{"formula": "Hf4ZrN5", "sg": "I4/m", "xc": "r2SCAN meta-GGA", "formation energy [eV/atom]": -1.99}
{"formula": "InGa4As2Sb3", "sg": "I-4m2", "xc": "r2SCAN meta-GGA", "remark": "doubtful: it includes the strain energy of another functional's geometry", "formation energy [eV/atom]": -0.26}